crystal; symmetry; system; method; remark; result
β-BaO2H2; -; p-type conduction; HSE06 with spin–orbit coupling; -; "(PF/τ)_max (600 K) 6.2 ×10¹⁰ W/(m K² s); (PF/τ)_max (900 K) 6.9 ×10¹⁰ W/(m K² s)"
ZrSiO4; I41/amd; F on O's site next to F on O's site; DFT-HSE06; -; "metastable (2+/+) charge transition level above the VBM 5.25 eV; metastable (2+/+) charge transition level below the CBM 1.22 eV"
SrPtAuGa2; P4/nmm; -; DFT-r2SCAN; -; "principal component of the electric field gradient at the platinum site -2.92 ×10²¹ V/m²; Pt-site field-gradient asymmetry parameter 0.00"
Pd2Ni7Y3; #166; -; DFT-r2SCAN; -; "T_Curie 86 K; magnon stiffness constant D 912 meV Å²; exchange stiffness A 3.0 pJ/m"
HgP2H4; Cc; -; DFT-r2SCAN; -; "principal component of the electric field gradient at the mercury site 4.46 ×10²¹ V/m²; Hg-site field-gradient asymmetry parameter 0.74; Hg quadrupolar coupling constant C_Q (absolute value) 41.8 MHz; highest Hg NQR frequency 22.7 MHz"
Sn4PtNiCa2; #38; -; DFT-r2SCAN; -; "principal component of the electric field gradient at the platinum site -8.42 ×10²¹ V/m²; Pt-site field-gradient asymmetry parameter 0.56"
HgRb2I2Cl2; #11; -; r²SCAN+rVV10; -; "principal component of the electric field gradient at the mercury site -19.4 ×10²¹ V/m²; Hg-site field-gradient asymmetry parameter 0.71; Hg quadrupolar coupling constant C_Q (absolute value) 181 MHz; highest Hg NQR frequency 97.9 MHz"
sodalite-type Al6Ca4O13; -; at 300 K; DFT-r2SCAN; -; "4ph percentage of the scattering rate of heat-carrying modes 6; percentage of κ_lat carried by phonon coherences 7"
PtNi4Y; #65; -; DFT-r2SCAN; -; "magnon stiffness constant D 770 meV Å²; exchange stiffness A 6.8 pJ/m"
iridarsenite (IrAs2); #14; on the r2SCAN structure; G0W0 from HSE06; -; computed minimum vertical gap between the valence and conduction bands 1.51 eV
CuPt2Mg; #65; -; DFT-r2SCAN; -; "principal component of the electric field gradient at the platinum site 19.0 ×10²¹ V/m²; Pt-site field-gradient asymmetry parameter 0.25"
TmOI; #129; N-on-O substitution (N(O)), in the growth that favours it most; r²SCAN+rVV10 with HSE06 band edges; -; formation energy for E_F in the middle of the band gap 0.53 eV
MnTl2RbI6; #1; -; DFT-r2SCAN; -; "T_Curie 97 K; T_MF 126 K; Curie-Weiss temperature θ_CW 126 K; magnon stiffness constant D 152 meV Å²; exchange stiffness A 0.60 pJ/m"
BiLa3S6; #148; -; r²SCAN+rVV10 and r²SCAN; -; "e⁻ polaron eff. mass 2.4 m₀; hole polaron effective mass 1.9 m₀"
CuTe on a ZnO(0001) substrate; -; -; DFT-r2SCAN; -; areal energy density of the interface 0.84 J m-2
Ag2O3; Fdd2; Cl on O's site, site 8a at 0 0 0.09, in equilibrium with the phases into which the crystal would decompose; r²SCAN with HSE06 band edges; further charges may be stable; formation energy in the +1 charge state with the Fermi level at the valence band maximum 0.14 eV
Zn3MgS4; #215; Zn on the S site (Zn(S)); r²SCAN with HSE06 band edges; further charges may be stable; "(4+/2+) charge transition level above the VBM 0.13 eV; (4+/2+) charge transition level below the CBM 3.44 eV"
Pt6PdIr; #123; -; r²SCAN with spin–orbit coupling; -; "magnetocrystalline anisotropy coefficient 0.058 MJ/m³; magnetocrystalline energy 0.022 meV per magnetic atom"
Rh8Cr; #139; -; r²SCAN with spin–orbit coupling; -; "orbital moment μ_L of Cr for spins parallel to the c axis 0.014 μ_B; orbital magnetic moment of chromium with spins along the a axis 0.017 μ_B"
Sr3BaSi2; #26; p-type conduction; r²SCAN with spin–orbit coupling; The undoped crystal's own electrons and holes change the coefficient by 10 μV/K or more up to 10¹⁹ per cm³ at 600 K and up to 10²⁰ at 900 K, and the second set's often at heavier doping and lower temperature too. Those values, of which some even have their sign reversed, hang on the gap, and on giving electrons and holes the same relaxation time. r2SCAN usually makes a gap too narrow. HSE06 gives these bands a gap of 0.56 eV; S at carrier concentration 1e+19 cm⁻³ and T = 900 K 65 μV K⁻¹
Pt15HfMg4; #123; -; DFT-r2SCAN; -; "principal component of the electric field gradient at the hafnium site -2.03 ×10²¹ V/m²; Hf quadrupolar coupling constant C_Q (absolute value) 166 MHz; highest Hf NQR frequency 35.5 MHz"
Sn(100)–1L MoTe2 interface; -; -; r²SCAN+rVV10; -; ΔE_vac on adding the sheet 0.006 eV
Zn2Cd3TeSe4; #44; -; HSE06 with spin–orbit coupling; -; "Seebeck coefficient S_a of the undoped material at 600 K -124 μV K⁻¹; thermopower S (undoped, b direction, 600 K) -1080 μV K⁻¹; undoped c-axis Seebeck coefficient at 600 K -902 μV K⁻¹"
ScAlCO; P63mc; N on C's site, in the growth that favours it most; r²SCAN with HSE06 band edges; further charges may be stable; formation energy in the +1 charge state with the Fermi level at the valence band maximum -0.97 eV